Calculated properties

monoclinic zirconium dioxide (P21/c, No. 14), interstitial carbon, net spin 0 μB at charge +2 and 1 μB at charge +1 by HISS + one-dimensional multiphonon theory with HSE06 coupling (remark: one charge is never the lowest (negative U); other routes probably dominate; depends on where the coupling is taken; such values missed their lab check badly, and real capture can be far faster) → direct MPE electron capture cross section at 300 K (initial charge +2) 8.2e-16 cm²
anatase (titania), nitrogen incorporated on the oxygen sublattice, net spin 2 μB at charge +3 and 1 μB at charge +2, in a metastable form at charge +2 by HISS + one-dimensional multiphonon theory with HSE06 coupling (remark: one charge is never the lowest (negative U); the host also self-traps holes; from an extrapolated curve; such values missed their lab check badly, and real capture can be far faster) → direct NMP hole capture cross section, 300 K, charge state +2 8.9e-19 cm²
α-Al2O3 (R-3c), Ag on Al's site, net spin 1 μB at charge +1 and 2 μB at charge 0 by HISS + one-dimensional multiphonon theory with HSE06 coupling (remark: from an extrapolated curve; other routes probably dominate; depends on where the coupling is taken; such values missed their lab check badly, and real capture can be far faster) → direct NMP hole capture cross section, 300 K, charge state 0 4.9e-21 cm²
4H-SiC (P63mc), vanadium (V, which isn't a vacancy) on Si's site next to a vacancy of C, on the hexagonal site of C and the hexagonal site of Si, net spin 1 μB at charge 0 and 0 μB at charge -1 by DD-r2SCAN + one-dimensional multiphonon theory with HSE06 coupling (remark: the spin is unsure; a lower electronic state was found; the carrier changes its orbital on the way; from an extrapolated curve; other routes probably dominate; such values missed their lab check badly, and real capture can be far faster) → direct NMP hole capture cross section, 300 K, charge state -1 1.1e-19 cm²